Computed values

Crystal  Symmetry  Method  V/N [Å³/atom]
triclinic Mg₂MnWO₆  #2  r2SCAN+U  11
tetragonal La₂Cu₂Cd  #127  r2SCAN  24